Computed values

Task: estimate the PBE0-D3(BJ) result for gaseous WF.
Answer: magnitude of the dipole moment 2.54 D, orbital energy of the HOMO -5.77 eV, calculated HOMO-LUMO energy gap 3.55 eV, ZPE 3.9 kJ mol⁻¹, molar entropy under standard conditions of pressure, 298 K 255 J/(mol K) and strongest IR band position (harmonic) 645 cm-1

Q: What does PBE0-D3(BJ) give for gaseous Hf(NMe2)4(NCMe) (NCMe: acetonitrile)?
A: The magnitude of the dipole moment is 6.90 D, the orbital energy of the HOMO is -5.02 eV, the calculated HOMO-LUMO energy gap is 4.31 eV, the ZPE is 973.7 kJ mol⁻¹, the molar entropy under standard conditions of pressure, 298 K is 727 J/(mol K) and the strongest IR band position (harmonic) is 2939 cm-1.

Q: What does ωB97X-D3(BJ) give for gaseous Al(Si(OSiH3)3)(CH3)2?
A: The permanent electric dipole moment (μ) is 1.64 D.

Task: estimate the rev-vdW-DF2 result for gaseous VF5 (from the crystal with space group Pnma, 8 formula units per primitive cell).
Answer: net dipole moment 0.00 D

Task: estimate the scalar-relativistic r2SCAN result for an isolated neutral Al–Te atom pair (lowest state found, positive when the dipole vector (− to +) points toward Te).
Answer: μ(R = 0.5 Å) -0.33 D, μ(R = 0.6 Å) 2.66 D, μ(R = 0.7 Å) 2.32 D, μ(R = 0.8 Å) 2.65 D, μ(R = 0.9 Å) 2.10 D and μ(R = 1 Å) 1.62 D

Task: estimate the PBE0-D3(BJ) result for gaseous [InH]2.
Answer: magnitude of the dipole moment 0.00 D, orbital energy of the HOMO -5.40 eV, calculated HOMO-LUMO energy gap 3.10 eV, ZPE 25.4 kJ mol⁻¹, molar entropy under standard conditions of pressure, 298 K 292 J/(mol K) and strongest IR band position (harmonic) 1011 cm-1

Q: What does ωB97M-V without VV10//ωB97X-D3(BJ) give for gaseous Sc(OH)2 (name: dihydroxoscandium)?
A: The magnitude of the dipole moment is 0.29 D.

Q: What does PBE0-D3(BJ) give for gaseous Zr(OMe)4(thf) (thf: tetrahydrofuran)?
A: The magnitude of the dipole moment is 2.34 D, the orbital energy of the HOMO is -7.14 eV, the calculated HOMO-LUMO energy gap is 6.87 eV, the ZPE is 745.9 kJ mol⁻¹, the molar entropy under standard conditions of pressure, 298 K is 661 J/(mol K) and the strongest IR band position (harmonic) is 1206 cm-1.

Task: estimate the PBE0-D3(BJ) result for gaseous [Ga(SH)3]2.
Answer: magnitude of the dipole moment 1.86 D, orbital energy of the HOMO -7.45 eV, calculated HOMO-LUMO energy gap 6.14 eV, ZPE 153.4 kJ mol⁻¹, molar entropy under standard conditions of pressure, 298 K 555 J/(mol K) and strongest IR band position (harmonic) 427 cm-1

Task: estimate the ωB97X-D3(BJ) result for gaseous Hf(OSiCl(OSiH3)2)Cp2Cl.
Answer: permanent electric dipole moment (μ) 4.59 D

Task: estimate the scalar-relativistic r2SCAN result for an isolated neutral Ti–Tl atom pair (lowest state found, positive when the dipole vector (− to +) points toward Tl).
Answer: μ(R = 0.3 Å) 1.97 D, μ(R = 0.35 Å) 2.31 D, μ(R = 0.4 Å) -0.60 D, μ(R = 0.45 Å) 2.65 D, μ(R = 0.5 Å) 1.71 D and μ(R = 0.6 Å) -4.54 D

Q: What does PBE0-D3(BJ) give for gaseous GeH3(NHtBu)?
A: The magnitude of the dipole moment is 0.87 D, the orbital energy of the HOMO is -6.57 eV, the calculated HOMO-LUMO energy gap is 6.30 eV, the ZPE is 424.4 kJ mol⁻¹, the molar entropy under standard conditions of pressure, 298 K is 389 J/(mol K) and the strongest IR band position (harmonic) is 2155 cm-1.

Q: What does rev-vdW-DF2 give for gaseous Ti(C7H13BN)Cl3 (from the crystal with space group P21, 2 formula units per primitive cell)?
A: The net dipole moment is 5.24 D, the smallest harmonic vibrational wavenumber ν̃_min is 21 cm-1, the ⟨Ti–Cl⟩ is 2.236 Å, the ⟨Ti–B⟩ is 2.529 Å, the ⟨Ti–C⟩ is 2.359 Å and the ⟨Ti–N⟩ is 2.304 Å.

Task: estimate the scalar-relativistic r2SCAN result for an isolated pair of neutral Ne and Al atoms (lowest electronic state found, positive if the Al end is positive) (remark: the basis may hold a barely bound electron too tightly).
Answer: μ(R = 0.125 Å) -0.88 D

Task: estimate the ωB97M-V without VV10//ωB97X-D3(BJ) result for gaseous Ni(allyl)2 (name: bis(allyl)nickel).
Answer: magnitude of the dipole moment 0.00 D

Task: estimate the ωB97M-V without VV10//ωB97X-D3(BJ) result for gaseous RuF(CO)2 (name: dicarbonylfluororuthenium).
Answer: magnitude of the dipole moment 1.97 D

Q: What does ωB97M-V without VV10//ωB97X-D3(BJ) give for gaseous Sn(OtBu)2 (name: bis(tert-butoxo)tin)?
A: The magnitude of the dipole moment is 2.04 D.

Q: What does PBE0-D3(BJ) give for gaseous Al(SiCl3)Cl2?
A: The magnitude of the dipole moment is 0.20 D, the orbital energy of the HOMO is -8.50 eV, the calculated HOMO-LUMO energy gap is 6.15 eV, the ZPE is 25.3 kJ mol⁻¹, the molar entropy under standard conditions of pressure, 298 K is 451 J/(mol K) and the strongest IR band position (harmonic) is 579 cm-1.

Q: What does ωB97X-D3(BJ) give for gaseous InClF2?
A: The permanent electric dipole moment (μ) is 1.14 D.

Q: What does ωB97X-D3(BJ) give for gaseous SiHI(CH3)2?
A: The permanent electric dipole moment (μ) is 2.36 D.

Task: estimate the scalar-relativistic r2SCAN result for an isolated neutral N–Ir atom pair (lowest state found, positive when the dipole vector (− to +) points toward Ir).
Answer: μ(R = 1.1 Å) -1.62 D, μ(R = 1.2 Å) -0.75 D, μ(R = 1.3 Å) -0.01 D, μ(R = 1.4 Å) 0.60 D and μ(R = 1.5 Å) 1.10 D

Task: estimate the ωB97M-V without VV10//ωB97X-D3(BJ) result for gaseous POBr2 (name: dibromooxophosphorus).
Answer: magnitude of the dipole moment 2.12 D

Task: estimate the PBE0-D3(BJ) result for gaseous ZrF(OMe)3.
Answer: magnitude of the dipole moment 2.77 D, orbital energy of the HOMO -7.89 eV, calculated HOMO-LUMO energy gap 7.51 eV, ZPE 331.1 kJ mol⁻¹, molar entropy under standard conditions of pressure, 298 K 483 J/(mol K) and strongest IR band position (harmonic) 1209 cm-1

Q: What does ωB97X-D3(BJ) give for gaseous In(SiCl3)(CH3)2?
A: The permanent electric dipole moment (μ) is 3.36 D.

Q: What does scalar-relativistic r2SCAN give for an isolated pair of neutral Ne and Tc atoms (lowest electronic state found, positive if the Tc end is positive)?
A: The μ(R = 0.5 Å) is 0.04 D, the μ(R = 0.6 Å) is 0.15 D, the μ(R = 0.7 Å) is -0.46 D, the μ(R = 0.8 Å) is -1.27 D, the μ(R = 0.9 Å) is -2.36 D and the μ(R = 1 Å) is -3.01 D.

Q: What does PBE0-D3(BJ) give for gaseous GaH3(C2H4)?
A: The magnitude of the dipole moment is 2.34 D, the orbital energy of the HOMO is -8.03 eV, the calculated HOMO-LUMO energy gap is 7.03 eV, the ZPE is 193.1 kJ mol⁻¹, the molar entropy under standard conditions of pressure, 298 K is 320 J/(mol K) and the strongest IR band position (harmonic) is 722 cm-1.

Task: estimate the ωB97X-D3(BJ) result for gaseous MoH(O)(BH2O)I2.
Answer: permanent electric dipole moment (μ) 1.41 D

Q: What does scalar-relativistic r2SCAN give for an isolated neutral Ne–Ba atom pair (lowest state found, positive when the dipole vector (− to +) points toward Ba)?
A: The μ(R = 0.6 Å) is 3.97 D, the μ(R = 0.7 Å) is 4.79 D, the μ(R = 0.8 Å) is 4.33 D, the μ(R = 0.9 Å) is 3.41 D, the μ(R = 1 Å) is 2.38 D and the μ(R = 1.1 Å) is 1.46 D.

Q: What does PBE0-D3(BJ) give for gaseous TaCl4(NSi2H6) (NSi2H6: disilylamido)?
A: The magnitude of the dipole moment is 2.82 D, the orbital energy of the HOMO is -8.67 eV, the calculated HOMO-LUMO energy gap is 5.42 eV, the ZPE is 163.8 kJ mol⁻¹, the molar entropy under standard conditions of pressure, 298 K is 497 J/(mol K) and the strongest IR band position (harmonic) is 911 cm-1.

Task: estimate the ωB97M-V without VV10//ωB97X-D3(BJ) result for gaseous IrO2H (name: hydridodioxoiridium).
Answer: magnitude of the dipole moment 0.66 D

Q: What does PBE0-D3(BJ) give for gaseous [Zn(NHMe)2]2?
A: The magnitude of the dipole moment is 0.32 D, the orbital energy of the HOMO is -5.55 eV, the calculated HOMO-LUMO energy gap is 4.95 eV, the ZPE is 569.2 kJ mol⁻¹, the molar entropy under standard conditions of pressure, 298 K is 560 J/(mol K) and the strongest IR band position (harmonic) is 2967 cm-1.

Q: What does ωB97M-V without VV10//ωB97X-D3(BJ) give for gaseous Mo(CO)4(PF3) (name: tetracarbonyl(trifluorophosphine)molybdenum)?
A: The magnitude of the dipole moment is 2.82 D.